an uncharged 180° domain wall in an SnS-type monolayer of GeS, at +4% strain along the armchair axis with the other axis held, started on a row with an upper metal, two walls per 6 cells
functional: r2SCAN+rVV10
remark: not checked against measurements; the wall may be at a saddle, and functionals differ widely
domain-wall energy per unit length (negative when stripes are favoured): 248.64 meV/Å
polar displacement ratio u_max/u_0 (peak between walls over uniform layer): 1.08

uncharged 180° DW, SnS-type monolayer SiS, starting geometry with the wall between two rows, 2 walls in 6 unit cells
functional: LDA
remark: not checked against measurements; the wall may be at a saddle, and functionals differ widely
domain-wall energy per unit length (negative when stripes are favoured): 215.65 meV/Å
polar displacement ratio u_max/u_0 (peak between walls over uniform layer): 1.01

uncharged 180° domain wall in an SnS-type monolayer of Pb2STe (Pb and S above, Pb and Te below), 6-cell periodic supercell containing two walls, started on an upper-metal row
functional: PBEsol
remark: not checked against measurements; the wall may be at a saddle, and functionals differ widely
domain-wall energy per unit length (negative when stripes are favoured): 15.92 meV/Å
polar displacement ratio u_max/u_0 (peak between walls over uniform layer): 1.05

an uncharged 180° domain wall in an SnS-type monolayer of Sn2SSe (Sn and S above, Sn and Se below), started between two rows, two walls per 6 cells
functional: r2SCAN+rVV10
remark: not checked against measurements; the wall may be at a saddle, and functionals differ widely
domain-wall energy per unit length (negative when stripes are favoured): 54.99 meV/Å
polar displacement ratio u_max/u_0 (peak between walls over uniform layer): 0.98